Ga+Lu co-substituted rocksalt AlN (cation-site fractions: 16.7% Ga, 16.7% Lu), σ = 0, single SQS configuration, Al32Ga8Lu8N48 by r²SCAN (remark: the same calculation in HSE06 missed its lab check) => computed band gap (counting any defect levels) 3.18 eV
cation-codoped polar orthorhombic HfO2 containing Y (12.5% of cation sites) and W (6.25% of cation sites), zero stress, one Hf26Y4W2O64 SQS supercell, best unconstrained minimum-energy path found for switching 32 f.u. by HSE06 on r²SCAN+rVV10 geometries (remark: the saddle is unconfirmed) => computed band gap (at the transition state) 4.03 eV
AbbA BaaB-stacked GaSe-type Ga2SSe bilayer, upper layer S-Ga-Ga-Se and lower layer Se-Ga-Ga-S from the bottom, stacking written from the bottom layer up, anion sites capitalized by HSE06 on r²SCAN+rVV10 geometries (remark: not checked against measurements) => computed band gap 2.70 eV
(La, V) co-doped monoclinic HfO2 (P21/c) with 9.38% La and 9.38% V on the cation sites, σ = 0, single SQS configuration, Hf26La3V3O64 by HSE06 on r²SCAN+rVV10 geometries (remark: not checked against measurements) => computed band gap (counting any defect levels) 3.34 eV